MACE-MPA-0 (machine-learned potential) run on ordered In0.5Al0.5Sb [P-4m2], neutral aluminum on the indium site (AlIn), 32-atom host supercell, chemical potentials taken from the elemental phases finished: formation energy = -0.04 eV
LDA run on Sn2Si5Ge7 [Imm2], neutral tin on the silicon site (SnSi) (site 1 of 3), 28-atom host supercell, chemical potentials taken from the elemental phases (remark: doubtful: it includes the strain energy of another functional's geometry) finished: formation energy = -0.02 eV
PBEsol run on KLiTa2O6 (potassium lithium tantalum oxide) [Pmm2], neutral interstitial hydrogen (H_{i}), 30-atom host supercell, chemical potentials taken from the elemental phases finished: formation energy = 0.49 eV
PBEsol run on AgCuAl [P3m1], neutral Ag-on-Cu antisite, 27-atom cell, from the pure elements finished: formation energy = 0.03 eV
PET-OMat-S (machine-learned potential) run on InGaSb2 [Cm], neutral Sb-on-In antisite, 36-atom cell, from the pure elements finished: formation energy = 0.36 eV
r2SCAN run on Sn2SiGeO8 [Immm], neutral oxygen vacancy defect (VO) (next to 1 Ge, 1 Si and 1 Sn), 24-atom host supercell, chemical potentials taken from the elemental phases finished: formation energy = 4.26 eV
LDA run on zinc monoxide, neutral oxygen vacancy defect (VO), 36-atom cell, O-rich growth conditions (remark: doubtful: it includes the strain energy of another functional's geometry) finished: formation energy = 4.68 eV
SevenNet-l3i5 (machine-learned potential) run on rutile-type zirconium(IV) oxide, neutral oxygen vacancy defect (VO), 24-atom cell, O-rich growth conditions finished: formation energy = 6.42 eV
r2SCAN run on MgCdZnTe3 (magnesium cadmium zinc telluride) [P3m1], neutral tellurium vacancy defect (VTe) (next to 4 Mg), 48-atom host supercell, chemical potentials taken from the elemental phases finished: formation energy = 3.99 eV
PET-OMat-S (machine-learned potential) run on Sc4In3N7 (scandium indium nitride) [C2/m], neutral nitrogen vacancy defect (VN) (site 1 of 4), 42-atom host supercell, chemical potentials taken from the elemental phases finished: formation energy = 3.48 eV
r2SCAN+SOC run on PtTl2 intermetallic [I4/mcm], neutral interstitial hydrogen (H_{i}), 24-atom cell, Tl-rich growth conditions (remark: doubtful: it includes the strain energy of another functional's geometry) finished: formation energy = 0.41 eV
r2SCAN+D4 run on Al3As2Sb [I-4m2], neutral aluminum on the antimony site (AlSb), 30-atom host supercell, chemical potentials taken from the elemental phases (remark: doubtful: it includes the strain energy of another functional's geometry) finished: formation energy = 2.74 eV